First-principles data

CHOH(ads) → HCO(ads) + H(ads) on ε-TaN(10-11) (N termination) | RPBE//rev-vdW-DF2 | forward barrier Ea,fwd, referenced to the adsorbed reactant: 0.68 eV
otherwise clean In0.25Ga0.75N(10-10) surface, reaction NH3(g) + CH3* → NH2* + CH4(g) (exchange with a surface group; the molecule's H atom bonds to the surface group's C atom, and the rest of the molecule stays on the surface) at a surface Ga atom, N-H at a neighbouring site, 1.39 nm² periodic surface cell | r²SCAN+rVV10 (remark: one random arrangement of the alloy; the saddle covers only a later part of the step) | d(H–C) at the TS (bond formed): 1.34 Å | d(N–H) at the TS (bond cleaved): 1.44 Å | d(Ga–C) at the TS (bond cleaved): 3.93 Å | lower bound on ν‡ (imaginary mode, absolute value): 1160 1/cm